With AM05, we obtain for KRbAg2ZrTe4 (space group P2) (remark: doubtful: it includes the strain energy of another functional's geometry) a formation energy of -0.72 eV per atom.

Calculations on ordered CdTe0.75Se0.25 (space group P-43m) with PET-OMat-S (machine-learned potential) yield an energy of mixing from CdTe and CdSe in the F-43m structure of 8.722 meV/atom.

Calculations on NiCuGa (space group Amm2) with OFR2 yield a volume of 13.8 Å³ per atom.

With RS-DDH, we obtain for BaLa2HfO6 (space group R3) (on the lattice of SrLa2HfO6) a theoretical band gap of 6.16 eV.

Calculations on 2H-SnS2 (at 1.5 GPa) with HSE06+D3(BJ) yield a theoretical smallest direct gap of 2.826 eV. In experiments on SnS2 (CdI2 type, P-3m1) at ambient pressure, the smallest direct gap is 2.88 eV (single crystal, forbidden direct transitions, optical absorption).

Calculations on Al3BSbAs3 (space group Amm2) with PBEsol yield a bulk modulus of 76 GPa.

Calculations on Sc2BiSbSe4Te2 (space group Cm) with PBEsol0 yield a theoretical smallest direct gap of 1.879 eV.

Calculations on GaAl5N5As (space group R3) with PET-OMAD-S (machine-learned potential) yield a bulk modulus of 156 GPa.

Calculations on SnSi5C6 (space group P3m1) with r2SCAN yield a bulk modulus of 206 GPa.

With r2SCAN+D4, we obtain for Cu3O (space group P-31m) (at 3 GPa) a volume of 10.4 Å³ per atom.

Calculations on SrSn2Te3 (space group P-3m1) with rev-vdW-DF2 yield a theoretical smallest direct gap of 0.702 eV.

Calculations on Zr2MnRh (space group P4/mmm) with PBEsol+DMFT yield a largest lasting moment of a d shell in the paramagnet of 0.183 μB, a largest instantaneous moment of a d shell of 1.812 μB and a mass enhancement of the quasiparticles of 1.155.